Calculated properties

compound & space group & method & result & measured \\
\hline
As1 O10 V3 & P-4m2 & r2SCAN+rVV10 & density 3.73 g/cm³; energy above competing phases 22 meV/atom; cohesive energy 5.50 eV/atom & - \\
ScTaRu2 & Fm-3m & r²SCAN & volume 15.8 Å³/atom & - \\
zinc-blende gallium arsenide & - & r²SCAN & shear modulus 48 GPa; Young's modulus 117 GPa & shear modulus = 47 GPa (polycrystal, 298 K), Young's modulus = 116 GPa \\
Cu2 S1 Si1 Te3 Zn1 & Cm & r²SCAN & volume 24.2 Å³/atom & - \\